First-principles data

- Al3Ir [P63/mmc], freestanding 0.43-nm-thick (11-20)-oriented thin film, 2-layer slab: PBEsol on rescaled r²SCAN geometries (remark: not checked against measurements) formation energy per atom relative to the parent bulk crystal at 0 K 0.686 eV per atom, effective surface energy γ_eff at 0 K (excess energy per nominal area) 1.54 J/m²
- Cu3Al [Pmmn], isolated [100] wire in vacuum, 0.76 nm in diameter,, 16 atoms per axial period (Al4Cu12), setting with b longer than a: RPBE on rescaled r²SCAN geometries (remark: not checked against measurements) formation energy per atom relative to the parent bulk crystal at 0 K 0.546 eV per atom, effective surface energy γ_eff at 0 K (excess energy per nominal area) 1.33 J/m²
- Cu2Al3 [P-3m1], free-standing 0.47 nm diameter [2-1-10] nanowire, 5 atoms per repeat, as Al3Cu2: r2SCAN (remark: not checked against measurements; magnetic here, unlike the bulk, perhaps spuriously) formation energy per atom relative to the parent bulk crystal at 0 K 1.279 eV per atom, effective surface energy γ_eff at 0 K (excess energy per nominal area) 1.68 J/m²
- Al3Zr [I4/mmm], freestanding 0.83-nm-thick (101)-oriented thin film, D0₂₃ structure, symmetric Al-terminated slab of 17 layers, cut 0.49 Å above the next Al atomic plane: r2SCAN (remark: not checked against measurements) energy per atom relative to the bulk crystal at 0 K (excess atoms referenced to Al metal) 0.497 eV per atom, nominal-area surface energy γ (0 K, excess atoms at the chemical potential of bulk Al metal) 1.92 J/m²